First-principles data

1. Si<sub>2</sub>GeS<sub>6</sub> (space group Fdd2, no. 43): DD-RSH-CAM theoretical bandgap energy 4.78 eV
2. ordered Ge<sub>0.125</sub>Si<sub>0.875</sub> (space group P-4m2, no. 115), -1.5% uniaxial strain parallel to [001]: HSE06 hybrid DFT theoretical bandgap energy 0.90 eV